HSE06 ΔSCF on r2SCAN+rVV10 geometries gives a C atom (in C4H11N2, which has no bond to the surface; bonded to 3 H and N; one of 2 alike) of reacted N,N'-dimethylacetamidine (turned into C4H11N2 (with H from the slab, with no bond to the surface)) on α-cristobalite SiO2 (101) with silanol number α_OH = 4.9 nm⁻² (single silanols) (at a coverage of 0.61/nm²) (remark: its lab check passed, but had no case like this; other products may be lower) an E_B(C 1s) (adsorbate-free surface E_vac = 0, calibrated to one experimental line) of 292.07 eV.